{"formula": "O_i at the a-SiO₂/a-InGaZnO₄ interface (model no. 2)", "case": "1.9 Å into the amorphous SiO2 from interface 2, bonded to 1 O at charge +1, bonded to 1 In + 1 Si at charge -2", "xc": "r2SCAN", "remark": "one site in one model; the same calculation in HSE06 missed its lab check", "(+1/0) charge transition level above the VBM of amorphous InGaZnO₄ [eV]": 0.42}
{"formula": "N substituting for O near the a-Al₂O₃/a-InGaZnO₄ interface", "case": "1.4 Å into the amorphous Al2O3 from interface 2, at a site bonded to 3 Al", "xc": "HSE06", "remark": "one site in one model; a metastable level; the glass itself may hold the carrier; this method missed its lab check", "(+1/0) charge transition level above the VBM of amorphous InGaZnO₄ [eV]": 0.82, "(+1/0) charge transition level below the CBM of amorphous InGaZnO₄ [eV]": 1.80, "(+1/0) charge transition level above the VBM of amorphous Al₂O₃ [eV]": 0.64, "(+1/0) charge transition level below the CBM of amorphous Al₂O₃ [eV]": 4.80}
{"formula": "O_i near the a-HfO₂/a-InGaZnO₄ interface", "case": "0.7 Å into the amorphous InGaZnO4 from interface 1, bonded to 1 In + 1 O at charge +1, bonded to 1 Ga + 1 In + 1 Zn at charge -2", "xc": "r2SCAN", "remark": "one site in one model; the glass itself may hold the carrier; the same calculation in HSE06 missed its lab check", "(+1/0) charge transition level above the VBM of amorphous InGaZnO₄ [eV]": 0.56}